According to r2SCAN+rVV10, C15H18N4O3 (space group P21, No. 4) has an average Bader volume per C atom of 8.3 Å^3, an average Bader volume per H atom of 6.4 Å^3, an average Bader volume per O atom of 15.6 Å^3 and an average Bader volume per N atom of 13.4 Å^3.
According to r2SCAN+U, Na6FeF8 (space group Immm) has a shortest Fe–F bond length of 2.06 Å and a shortest Na–F bond length of 2.30 Å.